Simulation summary

r2SCAN run on Cd2TeSe (space group P-4m2) finished: volume = 32.0 Å³/atom
HSE06@PBE run on MgZnO₂ (space group Pmc2₁), (010) surface, film 16.8 angstroms in thickness finished: electron affinity = 3.20 eV
r2SCAN run on WMoGe₂Si₂ (space group C2/m), (110) surface, film 12.0 angstroms in thickness finished: density of states within about 0.2 eV of the Fermi level = 0.428 states/eV per atom
PBEsol run on AlCu, slab cut parallel to the (112̄0) plane, ca. 8 Å thick, outermost aluminum exchanged for cobalt finished: spin polarisation near the Fermi level = -22.02 %, largest spin moment on one atom = 0.746 μB
WC run on Si3C (space group P3m1) finished: density of states within about 0.4 eV of the Fermi level = 0.199 states/eV per atom
PBE run on GaAl3PAs3 (space group Cm), (010) surface, 4.0 Å film finished: electron affinity = 3.70 eV
r2SCAN+rVV10 run on HfTiSi2, (100) film, about 7 Å thick (on the ordered crystal's own axes) finished: density of states within about 0.2 eV of the Fermi level = 0.527 states/eV per atom
PBEsol run on famatinite-type Cu₃AsSe₄, Ge dopant on an As site, substitution level 1/4 finished: substitution energy = -0.93 eV